Computed values

* 4H-silicon carbide, Sc-vacancy pair (Sc_Si–V_C), 4H polytype, charge -2, spin 1/2, on the hexagonal site of C and the quasi-cubic site of Si, about Cs symmetry, nucleus: Sc with 4 C at 2.18 to 2.95 Å, part of the defect and with the most spin: DD-PBE0 on HSE06 geometries net spin on the atom (in its Voronoi cell) 0.213 electrons
* HfO2 (hafnium oxide) (Pca21), Sc-Ti pair (Sc_Hf–Ti_Hf), charge 0, spin 1/2, about C1 symmetry, nucleus: Hf with 7 O at 2.02 to 2.30 Å, 2.3 Å from the atom with the most spin: PBEsol on HSE06 geometries (remark: a lower, rearranged state exists; the electron may be partly the host's own) net spin on the atom (in its Voronoi cell) -0.008 electrons
* diamond cubic Si (Fd-3m), In on Si's site next to interstitial Co, charge 0, spin 1, about C3v symmetry, nucleus: In with 4 Si at 2.47 to 2.59 Å and 1 Co at 2.57 Å, part of the defect, 2.57 Å from the atom with the most spin: HSE06 hybrid DFT net spin on the atom (in its Voronoi cell) 0.044 electrons, net s spin on the atom (in its PAW sphere) 0.001 electrons, net p spin on the atom (in its PAW sphere) 0.049 electrons, net d spin on the atom (in its PAW sphere) -0.005 electrons
* HfZrO4 (Pc), F on O's site next to Ti on Hf's site, polar orthorhombic phase, Hf and Zr in alternate (001) planes, charge 0, spin 1/2, on the O site with 2 Hf and 1 Zr at a mean 2.11 Å, about C1 symmetry, nucleus: Ti with 6 O at 2.02 to 2.43 Å and 1 F at 2.15 Å, part of the defect and with the most spin: HSE06 hybrid DFT net spin on the atom (in its Voronoi cell) 0.908 electrons, net s spin on the atom (in its PAW sphere) 0.005 electrons, net p spin on the atom (in its PAW sphere) 0.006 electrons, net d spin on the atom (in its PAW sphere) 0.879 electrons
* alpha-alumina, Pb substitutional on Al (Pb_Al), charge 0, spin 1/2, about C3 symmetry, nucleus: Pb with 6 O at 2.10 to 2.33 Å, part of the defect and with the most spin: HSE06 hybrid DFT net spin on the atom (in its Voronoi cell) 0.340 electrons, net s spin on the atom (in its PAW sphere) 0.340 electrons, net p spin on the atom (in its PAW sphere) -0.017 electrons, net d spin on the atom (in its PAW sphere) 0.004 electrons
* alpha-quartz silica, Ga-P pair (Ga_Si–P_Si), charge +1, spin 1/2, about C1 symmetry, nucleus: P with 4 O at 1.50 to 1.54 Å, part of the defect, 4.32 Å from the atom with the most spin: PBEsol on HSE06 geometries (remark: HSE06, which gave the structure, may spread the hole too far) net spin on the atom (in its Voronoi cell) 0.000 electrons
* monoclinic ZrO2 (P21/c), Cl on O's site next to La on Zr's site, charge -1, spin 1/2, on the O site with 3 Zr at a mean 2.09 Å, about C1 symmetry, nucleus: Zr with 7 O at 2.05 to 2.28 Å, 5.57 Å from the atom with the most spin: r²SCAN on HSE06 geometries net spin on the atom (in its Voronoi cell) 0.006 electrons
* zircon-type hafnium silicate, B-Si pair (B_Si–Si_Hf), charge 0, spin 1/2, about C1 symmetry, nucleus: Si with 4 O at 1.59 to 1.66 Å, 3.13 Å from the atom with the most spin: r²SCAN on HSE06 geometries (remark: a lower, rearranged state exists) net spin on the atom (in its Voronoi cell) 0.005 electrons